Formula; Symmetry; Case; observed; Theory; Result
IrPd3Cu4; P4/mmm; -; -; BLYP; density of states within about 0.2 eV of the Fermi energy 0.904 states/eV per atom
AgCoP; F-43m; -; -; r2SCAN+rVV10; "density of states within about 0.2 eV of the Fermi energy 0.440 states/eV per atom; Fermi velocity averaged over the Fermi surface 6.236 10⁵ m/s; spin polarization around the Fermi energy -2.47 %; maximum site-projected spin moment 1.618 μB"
OsSi2; Fm-3m; -; -; PBEsol+SOC; density of states within about 0.2 eV of the Fermi energy 0.641 states/eV per atom
Ti2VC3; P-3m1; -; -; DFT (r2SCAN); "density of states within about 0.2 eV of the Fermi energy 0.328 states/eV per atom; unscreened plasma energy averaged over polarisation directions 4.186 eV; in-plane Drude plasma frequency 4.151 eV; ω_p ∥ c 4.255 eV; mean ρ_0 × λ over crystal directions 12.88 10⁻¹⁶ Ω m²; product of resistivity and electron mean free path in the ab plane 13.56 10⁻¹⁶ Ω m²"
Ga2Cu2ScY; No. 164; pressure: 9 GPa; -; r2SCAN+D3(BJ)-ATM; density of states within about 0.2 eV of the Fermi energy 0.378 states/eV per atom
MnFeZn4; P4/mmm; -0.8% uniaxial strain along [100]; -; hybrid DFT (HSE06); "density of states within about 0.2 eV of the Fermi energy 0.262 states/eV per atom; spin polarization around the Fermi energy -22.22 %; maximum site-projected spin moment 4.213 μB"
CrB-type nickel monoboride; -; sheared by +1.5% between the [010] and [100] axes; -; hybrid DFT (HSE06); "density of states within about 0.2 eV of the Fermi energy 0.190 states/eV per atom; Fermi velocity averaged over the Fermi surface 6.689 10⁵ m/s; E(ε) − E(0) 0.813 meV/atom; stress in shear 2.192 GPa"
Y2ZnAl; Amm2; -; -; DFT (r2SCAN); "density of states within about 0.2 eV of the Fermi energy 0.900 states/eV per atom; Fermi velocity averaged over the Fermi surface 2.847 10⁵ m/s; unscreened plasma energy averaged over polarisation directions 3.097 eV; mean ρ_0 × λ over crystal directions 19.17 10⁻¹⁶ Ω m²"
BaMgAu2Si2; P-3m1; -; -; DFT-LDA; density of states within about 0.2 eV of the Fermi energy 0.420 states/eV per atom
ZnLaYAl; F-43m; -; -; SCAN; "density of states within about 0.2 eV of the Fermi energy 0.731 states/eV per atom; Fermi velocity averaged over the Fermi surface 3.401 10⁵ m/s"
TiPtCu; P-6m2; -; -; DFT (PBEsol); "density of states within about 0.2 eV of the Fermi energy 0.953 states/eV per atom; Fermi velocity averaged over the Fermi surface 4.099 10⁵ m/s; Hill shear modulus 38.97 GPa; Hill-averaged Young's modulus 109.7 GPa; C11 294.7 GPa; C12 222.4 GPa"
Y4CNO2; No. 139; -; -; WC; density of states within about 0.2 eV of the Fermi energy 0.187 states/eV per atom
TiZrGe; Ima2; -; -; DFT (PBEsol); "density of states within about 0.2 eV of the Fermi energy 0.553 states/eV per atom; Hill shear modulus 89.05 GPa; Hill-averaged Young's modulus 218.0 GPa; unscreened plasma energy averaged over polarisation directions 3.222 eV; mean ρ_0 × λ over crystal directions 18.22 10⁻¹⁶ Ω m²; ν_VRH 0.224"
CuPt2Mo4Nb; No. 115; -; -; r2SCAN+SOC; density of states within about 0.2 eV of the Fermi energy 0.723 states/eV per atom
YAg2Sr; No. 225; -; -; TPSS; "density of states within about 0.2 eV of the Fermi energy 0.768 states/eV per atom; Fermi velocity averaged over the Fermi surface 5.277 10⁵ m/s"
Heusler GaMnCo2; -; -; ordered moment 3 μB (L21, for Mn); TPSS; "density of states within about 0.2 eV of the Fermi energy 0.568 states/eV per atom; Fermi velocity averaged over the Fermi surface 1.978 10⁵ m/s; spin polarization around the Fermi energy 68.30 %; maximum site-projected spin moment 2.676 μB"
Mg2TaIn; P4/mmm; on the lattice of Mg2HfIn; -; DFT (PBEsol); "density of states within about 0.2 eV of the Fermi energy 0.464 states/eV per atom; Fermi velocity averaged over the Fermi surface 4.605 10⁵ m/s; unscreened plasma energy averaged over polarisation directions 3.873 eV; in-plane Drude plasma frequency 3.898 eV; ω_p ∥ c 3.824 eV; mean ρ_0 × λ over crystal directions 20.45 10⁻¹⁶ Ω m²"
A15 triniobium tin; No. 223; uniaxial [111] strain of +2%, laterally clamped; -; DFT (PBEsol); "density of states within about 0.2 eV of the Fermi energy 1.439 states/eV per atom; E(ε) − E(0) 4.638 meV/atom; uniaxial stress σ (positive in tension) 3.817 GPa"
CuRu5; No. 189; -; -; DFT (PBEsol); "density of states within about 0.2 eV of the Fermi energy 0.851 states/eV per atom; Hill shear modulus 144.9 GPa; Hill-averaged Young's modulus 376.9 GPa; C11 535.4 GPa; C12 216.8 GPa; C13 188.3 GPa"
Ge2Se3; No. 148; -; -; DFT (r2SCAN); density of states within about 0.2 eV of the Fermi energy 0.391 states/eV per atom
Co2IrTi; No. 123; -; -; rMS-RPBEl; "density of states within about 0.2 eV of the Fermi energy 0.881 states/eV per atom; Fermi velocity averaged over the Fermi surface 3.307 10⁵ m/s"
GaMoTi2; No. 123; -; -; hybrid DFT (HSE06); "density of states within about 0.2 eV of the Fermi energy 0.428 states/eV per atom; Fermi velocity averaged over the Fermi surface 4.787 10⁵ m/s"
Pt2Ti; No. 71; -; -; DFT (r2SCAN); "density of states within about 0.2 eV of the Fermi energy 0.579 states/eV per atom; Fermi velocity averaged over the Fermi surface 4.473 10⁵ m/s"
InCr2B2; No. 65; +4.5% uniaxial deformation along [010]; -; v2-sregTM; density of states within about 0.2 eV of the Fermi energy 0.732 states/eV per atom
B2NAs; No. 160; with the lattice vectors of B2NP; -; rVV10; density of states within about 0.2 eV of the Fermi energy 0.070 states/eV per atom
Zn5CuPd2; No. 139; -; -; SG4; density of states within about 0.2 eV of the Fermi energy 0.325 states/eV per atom
SnZr3; No. 194; -; -; DFT (r2SCAN); density of states within about 0.2 eV of the Fermi energy 0.796 states/eV per atom
AgCuLaGe2; No. 119; -; -; WC; density of states within about 0.2 eV of the Fermi energy 0.267 states/eV per atom
In2Pt3W; No. 123; with the lattice vectors of WNi3In2; -; SCAN+rVV10; density of states within about 0.2 eV of the Fermi energy 0.491 states/eV per atom
Al2Ti6P; No. 189; -; -; MS2; density of states within about 0.2 eV of the Fermi energy 0.727 states/eV per atom
TiSnTe4; P3m1; -1.5% biaxial strain in the (0001) plane; -; r2SCAN+SOC; density of states within about 0.2 eV of the Fermi energy 0.432 states/eV per atom
Mo3N; P-6m2; -; -; HISS; "density of states within about 0.2 eV of the Fermi energy 0.580 states/eV per atom; Fermi velocity averaged over the Fermi surface 4.052 10⁵ m/s"